First-principles data

GGA-PBEsol predicts that the band of the rock of CH2 bonded to C and Zn (one mode per cell) at the reacting site after the step O-H* + ZnEt2 → O-ZnEt* + C2H6 on OH-covered monoclinic HfO2(-111) (2.3 terminal OH nm⁻², 2.3 bridging OH nm⁻²) (1.3 nm² per periodic cell) (remark: such values missed their lab check in r2SCAN+rVV10; the product may have lower forms) has a harmonic wavenumber of 619 cm⁻¹. r²SCAN gives N on O's site next to interstitial H in InGaZnO4 (P2/m) (Ga and Zn ordered in rows, charge 0, Cs symmetry, local vibrational mode: the highest of 3, mainly a stretch of N-H) a harmonic wavenumber of 3516 cm⁻¹, a harmonic frequency with the defect's H replaced by D of 2558 cm⁻¹ and a ν̃_harm (¹⁴N → ¹⁵N at the defect's N) of 3509 cm⁻¹. GGA-PBEsol predicts that the band of the skeletal bend at Si bonded to C and three O (the higher in wavenumber of 2 such; one mode per cell) at the reacting site after the step O-H* + SiPh(OMe)3 → O-SiPh(OMe)2* + MeOH on amorphous SiO2 surface carrying 4.1 × 10¹⁴ OH/cm² (1.5 nm² per periodic cell) (remark: such values missed their lab check in r2SCAN+rVV10; one small patch, and a learned potential made the glass; the product may have lower forms; less sure, as it couples to atoms that were held) has a harmonic wavenumber of 744 cm⁻¹. HSE06-D3(BJ) gives the band of the antisymmetric N-H stretch of weakly hydrogen-bonded NH2 bonded to Al (6 modes per cell) at the reacting site before the step N-H* + HfCl4 → N-HfCl3* + HCl on AlN(10-10) surface with each top-layer Al capped by one NH2 and each top-layer N by one H (0.9 nm² per periodic cell) an ω_harm (intensity-weighted mean) of 3605 cm⁻¹. GGA-PBEsol gives the band of the O-Si stretch of SiH2 bonded to Cl and O (one mode per cell) at the reacting site after the step O-H* + SiH2Cl2 → O-SiH2Cl* + HCl on (0001)-oriented α-Al2O3 with a hydroxylated surface (15.3 bridging OH sites/nm²) (1.4 nm² per periodic cell) (remark: such values missed their lab check in r2SCAN+rVV10; the product may have lower forms) a harmonic wavenumber of 938 cm⁻¹. r2SCAN+rVV10 predicts that the band of the umbrella of CH3 bonded to C (mixed with the wag of CH2 bonded to C and N; 4 modes per cell) at the reacting site after the step N-H* + Hf(NEtMe)4 → N-Hf(NEtMe)3* + HNEtMe on β-Si3N4(0001) with 6.0 NH2 and 6.0 NH per nm² (1.5 nm² cell) (remark: such values missed their lab check in r2SCAN+rVV10; the product may have lower forms) has an ω_harm (intensity-weighted mean) of 1376 cm⁻¹ and an ω_harm (D in place of H) of 1123 cm⁻¹. r2SCAN+rVV10 gives the band of the antisymmetric C-H stretch of CH3 bonded to C (2 modes per cell) at the reacting site after the step Si-H* + Si(nPr)(OMe)3 → Si-Si(nPr)(OMe)2* + MeOH on H-saturated Si(100)-2×1 (two H per dimer, one on each Si) (1.2 nm² per periodic cell) (remark: the product may have lower forms) an ω_harm (intensity-weighted mean) of 3086 cm⁻¹, an anharmonic wavenumber ν̃_anh (Morse approximation) of 2956 cm⁻¹ and an ω_harm (D in place of H) of 2285 cm⁻¹. rev-vdW-DF2 predicts that the band of the C-H stretch of CH3 bonded to N (the lower in wavenumber of 2 such; 2 modes per cell) at the reacting site before the step NMe2* + H* → HNMe2 (earlier: HNMe2 dissociates at a bond to H) on clean Ru(0001) (1.0 nm² per periodic cell) (remark: such values missed their lab check in r2SCAN+rVV10) has an ω_harm (intensity-weighted mean) of 2713 cm⁻¹.